Calculated properties

When ordered MgSe0.5Te0.5 (space group P3m1, No. 156) is calculated with vdW-DF3-opt2 (remark: without LO-TO splitting), the highest zone-center phonon is 291 cm⁻¹.
We ran MACE-MPA-0 (machine-learned potential) on LaCu2Al3 (space group P6/mmm, No. 191) and found that its volume is 18 Å³ per atom.